[r2SCAN] Al4NP2Sb (space group P-4m2), -1.6% biaxial strain in the (110) plane: lowest q = 0 optical phonon frequency ν_opt (minus sign if imaginary) = 67.90 cm^-1
[PET-OMat-S (machine-learned potential)] In6N5As (space group P31m): C44 = 37.70 GPa, Hill-averaged Poisson ratio = 0.306, empirically estimated Vickers hardness = 6.807 GPa, speed of sound (longitudinal, polycrystalline) = 4.993 km/s, transverse sound velocity v_t of the polycrystalline aggregate = 2.640 km/s, elastic Debye temperature θ_D = 336.2 K
[r2SCAN] TlSbTeO6 (space group P312), -2% biaxial strain in the (0001) plane (remark: without LO-TO splitting): highest optical phonon frequency at Γ = 700 cm^-1
[r2SCAN] calcium gallium aluminum sulfide (CaGaAlS4) (space group Cmcm) (remark: without LO-TO splitting): highest optical phonon frequency at Γ = 464 cm^-1
[PET-MAD-S 1.6 (machine-learned potential)] ordered Ba0.5Sr0.5F (space group R-3m), -1.5% biaxial strain in the (0001) plane: mean atomic volume = 28 Å³ per atom
[MS0] Sr2PdPt intermetallic (space group R3m): density of states within about 0.2 eV of the Fermi energy = 0.686 states/eV per atom, mean carrier speed at the Fermi energy = 2.648 10⁵ m/s
[SevenNet-l3i5 (machine-learned potential)] silver copper aluminum telluride (AgCuAlTe3) (space group P1): G_VRH = 12.49 GPa, aggregate Young's modulus Y (VRH) = 34.01 GPa, maximum zone-centre vibrational frequency of the computational cell = 299.4 cm^-1, Hill-averaged Poisson ratio = 0.362, speed of sound (longitudinal, polycrystalline) = 3.263 km/s, transverse sound velocity v_t of the polycrystalline aggregate = 1.518 km/s
[PET-MAD-S 1.6 (machine-learned potential)] Ga3In2As4Sb (space group Cm) (remark: without LO-TO splitting): highest optical phonon frequency at Γ = 249 cm^-1
[PBEsol] sodium silver lithium antimonide (Na3AgLi2Sb2) (space group P3m1): G_VRH = 15.99 GPa, aggregate Young's modulus Y (VRH) = 40.44 GPa, maximum zone-centre vibrational frequency of the computational cell = 346.4 cm^-1, Hill-averaged Poisson ratio = 0.265, speed of sound (longitudinal, polycrystalline) = 3.595 km/s, transverse sound velocity v_t of the polycrystalline aggregate = 2.033 km/s
[PBEsol] In4GeBi2S (space group I-42m) (remark: without LO-TO splitting): highest optical phonon frequency at Γ = 201 cm^-1
[r2SCAN] In5NAs3Sb (space group R3m), at 0.5 GPa: volume change = -0.839 %
[r2SCAN] Nb3Ti2Mo4 intermetallic (space group P-3m1): mean atomic volume = 16 Å³ per atom
[AM05] SrRuHgH6 (space group R3m): lowest q = 0 optical phonon frequency ν_opt (minus sign if imaginary) = 76.03 cm^-1
[HSE06] ordered Sn0.25Ge0.125Si0.625 (space group P3m1), +1.6% biaxial strain in the (0001) plane: lowest q = 0 optical phonon frequency ν_opt (minus sign if imaginary) = 50.74 cm^-1
[HSE06] TaVCu6Zn4 intermetallic (space group I4/mmm), at 5 GPa: mean atomic volume = 13 Å³ per atom
[MACE-MPA-0 (machine-learned potential)] manganese gallium tin silicide (Mn6Ga2SnSi3) (space group Cmmm): mean atomic volume = 13 Å³ per atom
[optB86b-vdW] InGa2 intermetallic (space group I4/mmm), on the lattice of InSn2 (remark: doubtful): density of states within about 0.2 eV of the Fermi energy = 0.575 states/eV per atom, mean carrier speed at the Fermi energy = 8.239 10⁵ m/s
[PBEsol] titanium molybdenum silicide (TiMoSi2) (space group C2/m): calculated band gap = 0.0 eV
[r2SCAN] potassium azide (space group R-3m): electron band mass = 1.05 mₑ
[LDA] potassium silver zirconium selenide (KAg3ZrSe4) (space group P-43m) (remark: without LO-TO splitting): highest optical phonon frequency at Γ = 296 cm^-1
[HSEsol+SOC] ZnInAl (space group P4/nmm) (remark: doubtful): density of states within about 0.4 eV of the Fermi energy = 0.289 states/eV per atom
[PBEsol] yttrium aluminum silicide (YAlSi2) (space group P-3m1): G_VRH = 42.62 GPa, aggregate Young's modulus Y (VRH) = 109.8 GPa, C11 = 146.3 GPa, C12 = 73.42 GPa, C13 = 55.02 GPa, C33 = 126.2 GPa
[PET-MAD-S 1.6+D3(BJ) (machine-learned potential)] In6AsP3Sb2 (space group P1): elastic Debye temperature θ_D = 235.8 K
[MACE-MPA-0 (machine-learned potential)] SrAgZn2Al intermetallic (space group Imm2): G_VRH = 20.29 GPa, aggregate Young's modulus Y (VRH) = 53.60 GPa, Hill-averaged Poisson ratio = 0.321, speed of sound (longitudinal, polycrystalline) = 3.780 km/s, transverse sound velocity v_t of the polycrystalline aggregate = 1.940 km/s, elastic Debye temperature θ_D = 231.7 K
[PET-OMat-S+D3(BJ) (machine-learned potential)] In2ZnS2Se2 (space group P1), at 8 GPa (remark: without LO-TO splitting): highest optical phonon frequency at Γ = 350 cm^-1
[MACE-MPA-0 (machine-learned potential)] ScPdSn (space group F-43m): heat of formation = -0.8 eV per atom
[B1WC] cadmium mercury zinc telluride (CdHg3Zn4Te8) (space group P3m1): calculated minimum direct band gap = 0.779 eV
[PBEsol] PtPd3Ge2Si2 (space group Amm2): density of states within about 0.2 eV of the Fermi energy = 0.217 states/eV per atom, G_VRH = 56.14 GPa, aggregate Young's modulus Y (VRH) = 151.1 GPa, Hill-averaged Poisson ratio = 0.346, speed of sound (longitudinal, polycrystalline) = 4.868 km/s, transverse sound velocity v_t of the polycrystalline aggregate = 2.362 km/s
[r2SCAN0] Sb2Se2Te (space group R3m), +1% uniaxial strain along [0001] (remark: doubtful: the step to a band edge, which was taken from another method's bands, may not hold here): calculated minimum direct band gap = 0.941 eV
[PET-MAD-S 1.6 (machine-learned potential)] fcc palladium, -1.5% biaxial strain in the (111) plane: energy difference ΔE with respect to the unstrained lattice = 6.121 meV/atom, half-trace of the in-plane stress tensor (compression negative) = -4.683 GPa
[M08-SO] GaAl5P6 (space group P-4m2), at 4 GPa: calculated minimum direct band gap = 4.105 eV
[r2SCAN] lithium superoxide (space group P21/c) (remark: without LO-TO splitting): highest optical phonon frequency at Γ = 1246 cm^-1